1. Mg3N8Si4Zn in P1: PET-OMAD-S (machine-learned potential) VRH shear modulus G 104.0 GPa, polycrystalline Young's modulus (Hill) 260.9 GPa, highest zone-center phonon frequency of the computed cell 932.3 cm^-1, E_mix (ref. ZnSiN2 and MgSiN2, both Pna21) -1.289 meV/atom, Poisson's ratio (Voigt–Reuss–Hill average) 0.255, longitudinal wave speed cL in a polycrystal 9.418 km/s
2. AlAs3Ga2 in P3m1, neutral arsenic antisite on the gallium site (site 2 of 2), 24-atom supercell under +3% (0001) biaxial strain ({111} of the parent cubic lattice): SCAN theoretical HOMO-LUMO energy gap ΔEHL 0.000 eV
3. CTi3Tl in Pm-3m: PBEsol a 4.209 Å [measured: a = 4.209 Å (cubic antiperovskite)]
4. RbYCdAs2 in Cmc21: AM05 (remark: doubtful: it includes the strain energy of another functional's geometry) formation energy -0.7 eV per atom
5. AlGa5N6 in P31m: PBEsol mass per unit volume 5.669 g/cm³, avg. NN distance rNN 1.923 Å, a 5.490 Å, c 5.157 Å, average nearest-neighbor distance around Al (CN = 4) 1.894 Å, average nearest-neighbor distance around Ga (CN = 4) 1.948 Å
6. Hf2N6Ti3Zr in P2/m: PBE electronic DOS in a window of about ±0.4 eV centered on the Fermi energy 0.432 states/eV per atom
7. MgO2Zn in P3m1, lithium on the magnesium site (site 1 of 3), substituted fraction x = 1/9: PBEsol a 3.250 Å, c 15.43 Å, avg. dopant–NN distance (4 neighbors) 1.984 Å, ΔV/V (per-atom volumes) -0.798 %
8. GeSi3O8 in C2, neutral Si vacancy (site 2 of 2), 24-atom cell: PBE0@PBE theoretical HOMO-LUMO energy gap ΔEHL 3.180 eV, total magnetic moment per cell 4 μ_B, maximum spin magnetic moment on a single atom 0.587 μ_B
9. Ga4STe3, two-dimensional structure: HSE06@PBE (remark: doubtful) IP 5.9 eV
10. BiI2Mn2SbSe4 in Cm: SCAN (remark: doubtful: it includes the strain energy of another functional's geometry) formation energy -0.6 eV per atom
11. tetragonal rutile O2V, chlorine on the oxygen site, substituted fraction x = 1/16: PBEsol (remark: doubtful) ΔE_sub 2.5 eV
12. MgGeN2 in P3m1, (11-20) surface, 6.4 Å film: HSE06@PBE IP 6.0 eV
13. rock-salt InN(110) surface in Fm-3m, 8.3 Å thick: PBE electronic DOS in a window of about ±0.2 eV centered on the Fermi energy 0.263 states/eV per atom
14. Si3C2Ge in P3m1: PBE electronic DOS in a window of about ±0.4 eV centered on the Fermi energy 0.189 states/eV per atom
15. AgBr4Sc in P2/m, two-dimensional structure, number of layers: 2: LDA IP 6.2 eV
16. B19 PdTi(001) surface, 9.8 Å thick: r2SCAN electronic DOS in a window of about ±0.2 eV centered on the Fermi energy 1.058 states/eV per atom